Calculated properties

We ran r2SCAN on HSE06 geometries on V_Si-Sn_Ge in zinc-blende GeSi (F-43m) (an ordered alloy, charge 0, spin 1, about C3v symmetry, nucleus: Ge with 4 Si at 2.40 to 2.44 Å, 4.04 Å from the atom with the most spin, mean of 3 alike) (remark: the ground state is unsure; probably depends on the cell's size) and found that its ∫(ρ↑ − ρ↓) dV over the atom's Voronoi cell is 0.020 electrons.
When In on P's site in zinc-blende InP (F-43m) (charge 0, spin 1, about C3v symmetry, nucleus: In with 4 P at 2.54 to 2.56 Å, 6.56 Å from the atom with the most spin, mean of 3 alike) is calculated with PBEsol on HSE06 geometries, the ∫(ρ↑ − ρ↓) dV over the atom's Voronoi cell is 0.009 electrons.
When Al on Si's site next to B on C's site in 4H-SiC (P63mc) (4H polytype, charge +1, spin 1/2, on the hexagonal site of Si and the quasi-cubic site of C, about Cs symmetry, nucleus: Si with 3 C at 1.86 to 1.90 Å and 1 B at 1.96 Å, 1.96 Å from the atom with the most spin, mean of 2 alike) is calculated with HSE06 (remark: this charge is never the stable one; probably depends on the cell's size), the ∫(ρ↑ − ρ↓) dV over the atom's Voronoi cell is 0.031 electrons, the integrated s spin density inside the atomic PAW sphere is -0.001 electrons, the l = 1 component of the spin population in the atom's PAW sphere is 0.019 electrons and the d-orbital spin population in the atom's PAW sphere is 0.009 electrons.
When Nb_Hf-La_Hf in m-hafnium oxide (charge +1, spin 1/2, about C1 symmetry, nucleus: Hf with 7 O at 2.00 to 2.42 Å, 2.2 Å from the atom with the most spin) is calculated with r2SCAN on HSE06 geometries, the ∫(ρ↑ − ρ↓) dV over the atom's Voronoi cell is -0.012 electrons.